formula; space group; case; method; remark; surface energy per unit area [J/m²]
AgAl6; R-3m; (11-20) surface, 7.2 Å film; DFT-LDA; doubtful: it includes the strain energy of another functional's geometry; 1.1